[HSE06] MnPtCl₆ (space group R3̄): crystallographic density D_x = 4.252 g/cm³, mean nearest-neighbor separation = 2.358 Å, unit cell dimension a = 6.140 Å, c lattice constant = 16.61 Å, mean distance d_avg of the 2 nearest atoms from the Cl site = 2.445 Å
[AK13] BeAu₂SnS₄ (space group I4̄) (remark: doubtful): average high-frequency dielectric constant = 8.346, n_∞ (orientational average) = 2.889